Formula, Symmetry, System, Functional, Remark, Result
monoclinic HfO2, P21/c, "Au on Hf's site, net spin 1 μB at charge -4 and 0 μB at charge -5", r2SCAN, it has rearranged away from the named sites; one charge is never the lowest (negative U); an unsure charge correction; the host also self-traps holes; such values missed their lab check, "PL FWHM (0 K, hole capture, initial charge -5) 0.44 eV"
beta-silicon nitride, P6₃/m, "Re at the Si position, total magnetic moment 1 μB for q = -2 and 0 μB for q = -3", HISS, one charge is never the lowest (negative U); such values missed their lab check, "emission FWHM at 0 K for electron capture in charge state -2 0.47 eV; PL FWHM (0 K, hole capture, initial charge -3) 0.51 eV"
3C-silicon carbide, F4̄3m, "Ni at the Si position, total magnetic moment 0 μB for q = +2 and 1 μB for q = +1", HISS, such values missed their lab check, emission FWHM at 0 K for electron capture in charge state +2 0.36 eV
diamond cubic Si, Fd-3m, "Ge on Si's site next to a vacancy of Si, net spin 0 μB at charge +2 and 1 μB at charge +1", HSE06, such values missed their lab check, emission FWHM at 0 K for electron capture in charge state +2 0.05 eV